Simulation summary

Compound & Space group & Case & Method & Result \\
\hline
ZrSe3 & P21/m & -2% uniaxial strain along [010] & r2SCAN+D3(BJ) & energy relative to the unstrained cell 3.908 meV/atom; uniaxial stress, positive in tension -2.648 GPa \\
HP-bismuth(III) oxide & - & -1.6% isotropic strain within the (0001) plane & PBEsol & energy relative to the unstrained cell 3.417 meV/atom; mean in-plane stress, positive in tension -2.357 GPa \\
Ca$_{4}$N$_{2}$ClI & P$\bar{6}$m2 & [11$\bar{2}$0] axis strained uniaxially by -2% & PBEsol & energy relative to the unstrained cell 2.975 meV/atom; uniaxial stress, positive in tension -2.390 GPa \\
magnesium cyanamide (MgCN$_{2}$) & R$\bar{3}$m & [0001] axis strained uniaxially by +1% & r2SCAN & energy relative to the unstrained cell 1.258 meV/atom; uniaxial stress, positive in tension 3.773 GPa \\